At the r2SCAN+rVV10 level, a loss peak (mostly the Ge-H stretch of GeH bonded to three Ge) in the infrared difference spectrum (after less before, reacting groups only, field normal to the surface, 20 cm-1 line width) of the step O-H* + Hf(NMe2)4 → O-Hf(NMe2)3* + HNMe2 on Ge(100)-(2×1) surface made up of H–Ge–Ge–OH dimers with all OH groups on one side of the row (supercell cross-section 1.3 nm²) (remark: not checked against measurements; this method's intensities are noisy on Si and Ge, and weak ones by twofold or more; the product may have lower forms) shows a per-cell reduction in infrared intensity IIR, from peak height as a single-line equivalent of 21 km/mol. According to r2SCAN+rVV10, a loss peak (mostly the O-H stretch of OH bonded to Hf; the higher in wavenumber of 2 such) in the infrared difference spectrum (after less before, reacting groups only, field normal to the surface, 20 cm-1 line width) of the step Hf-O-H* + HfCl4 → Hf-O-HfCl3* + HCl (earlier: HfCl4 binds at O-H and loses Cl as HCl, then H2O replaces the grafted group's Cl with OH, releasing HCl (three times)) on alpha-cristobalite SiO2 (101) surface carrying 4.9 × 10¹⁴ single silanols/cm² (supercell cross-section 1.6 nm²) (remark: not checked against measurements; the product may have lower forms) has a per-cell reduction in infrared intensity IIR, from peak height as a single-line equivalent of 100 km/mol. According to r2SCAN+rVV10, a loss peak (mostly the Ge-H stretch of GeH bonded to three Si) in the infrared difference spectrum (after less before, reacting groups only, field normal to the surface, 20 cm-1 line width) of the step BH3(g) + H* → BH2* + H2(g) (at a surface Ge atom next to Si) on Si(001)-(2×1) surface covered with adsorbed hydrogen (supercell cross-section 2.4 nm²) (remark: not checked against measurements; this method's intensities are noisy on Si and Ge, and weak ones by twofold or more; the product may have lower forms) has a per-cell reduction in infrared intensity IIR, from peak height as a single-line equivalent of 26 km/mol.